Task: estimate the HSE03 result for tetragonal Ti2TaIr (P4/mmm).
Answer: calculated band gap 0.00 eV

Task: estimate the rev-vdW-DF2 result for triclinic La6Bi2AsTe3 (P-1).
Answer: density of states within about 0.4 eV of the Fermi level 0.404 states/eV per atom

Task: estimate the r²SCAN+rVV10 result for the tetragonal SrAl2Te4 (100) surface (P4/nbm) (12.3-Å-thick slab).
Answer: ionization potential 5.82 eV

Q: What does vdW-DF2 give for the neutral point defect V_Al (site 5 of 5) in triclinic Ga2Al5P4As3 (P1) (relative to the pure elements, supercell of 28 atoms) (remark: doubtful: it includes the strain energy of another functional's geometry)?
A: The formation energy is 4.54 eV.

Q: What does HISS give for a two-dimensional crystal of monoclinic HfV2SnS8 (Pm) (2 layers thick)?
A: The ionization potential is 6.94 eV.

Q: What does hybrid DFT (HSE06) give for a neutral Ba vacancy (13-fold site) in Ba2S (P4/nmm) (24-atom cell)?
A: The density of states within about 0.4 eV of the Fermi level is 0.697 states/eV per atom.

Task: estimate the DFT (r2SCAN) result for tetragonal Ti2CO (P4/mmm).
Answer: volume 9.9 Å³/atom

Task: estimate the hybrid DFT (HSE06) result for a neutral Ta vacancy (next to 14 Ta) in Ta7Mo (R-3m) (32-atom cell, Mo-rich) (remark: doubtful: it includes the strain energy of another functional's geometry).
Answer: formation energy 3.82 eV

Q: What does DFT (PBEsol) give for the (10-10) surface of In3PAs2 (P-3m1) (6.8 Å film) (remark: doubtful)?
A: The density of states within about 0.2 eV of the Fermi level is 0.323 states/eV per atom.

Task: estimate the MACE-MPA-0+D3(BJ) (machine-learned potential) result for the monoclinic calcium metatantalate (010) surface (C2/m) (5.7-Å-thick slab).
Answer: surface energy 1.15 J/m2

Q: What does DFT (r2SCAN) give for the rhombohedral SrNiCu2Ga4 (10-10) surface (R-3m) (5.9-Å-thick slab)?
A: The density of states within about 0.2 eV of the Fermi level is 0.367 states/eV per atom.

Task: estimate the DFT (r2SCAN) result for rhombohedral Sc2MnMoO6 (R3).
Answer: volume 11.6 Å³/atom